| Compound | Symmetry | Case | Method | Result | measured |
|---|---|---|---|---|---|
| TlBi2 | P6/mmm | - | r²SCAN | volume per atom 32.2 Å3/atom | - |
| Cd8S7Se | P2/m | - | HSE06 | theoretical lowest direct bandgap 0.936 eV | - |
| Co3IrSi8 | C2/m | - | PET-OMat-S (machine-learned potential) | shear modulus (VRH average) 56.41 GPa; Hill-averaged Young's modulus 151.7 GPa | - |
| gallium nitride | Fm-3m | on the lattice of AlN | PBEsol | shear modulus (VRH average) 229.5 GPa; Hill-averaged Young's modulus 578.0 GPa; stiffness matrix element C11 665.8 GPa; stiffness matrix element C12 266.7 GPa; stiffness matrix element C44 252.0 GPa | unstrained GaN (P63mc): shear modulus 118 GPa, Young's modulus 295 GPa (nanoindentation) |
| Ti4CN3 | Cmmm | +2% biaxial strain in the (001) plane | r²SCAN | volume per atom 10.0 Å3/atom | - |
| MoTaS4 | P-6m2 | on the lattice of MoReS4 | PBE+D3(BJ) | average nearest-neighbor distance 2.413 Å; mean bond length between the Ta site and its 6 nearest neighbours 2.433 Å | - |
| Pb2LaNbO6 | C2/m | on the lattice of Ba2LaNbO6 | HSE06@PBE | theoretical band-gap energy 2.99 eV | - |
| Sb2Se2Te | R-3m | -0.5% uniaxial strain along [1-100] | PBE+D3(BJ) | average Poisson strain 0.168 % | - |